crystal	space group	functional	valence band edge splitting ΔEv between spin channels [eV]	conduction band edge splitting ΔEc between spin channels [eV]
garnet-type Fe2Mn3Ge3O12	-	r2SCAN+U	0.26	0.85
monoclinic barium yttrium aluminum oxide (Ba3YAl2O8)	P2/c, monoclinic	r²SCAN	0.04	3.35
Rb3CeNb2O8	P-3m1	r2SCAN+U	3.02	0.08
monoclinic EuLa2Ge2S8	Cc, monoclinic	r2SCAN+rVV10	2.28	0.05
rhombohedral chromium iridium fluoride (CrIrF6)	R-3, rhombohedral	r2SCAN+U	0.16	0.28
rhombohedral bismuth magnesium indium oxide (Bi2MgInO6)	R3, rhombohedral	r²SCAN	0.01	3.33
rhombohedral mercury indium neptunium chloride (HgIn2NpCl6)	R3, rhombohedral	r2SCAN+U	0.07	0.67
trigonal barium plutonium titanium oxide (BaPuTiO6)	P-31c, trigonal	r2SCAN+U	0.78	0.77
triclinic sodium vanadium oxide (NaV3O6)	P-1, triclinic	r2SCAN+U	2.22	0.91
tetragonal calcium magnesium nickel oxide (CaMg30NiO32)	P4/mmm, tetragonal	r2SCAN+U	0.83	0.70
CuUF6	P-1	r2SCAN+U	1.67	2.26
cubic perovskite cesium europium chloride	-	r2SCAN+rVV10	4.73	0.10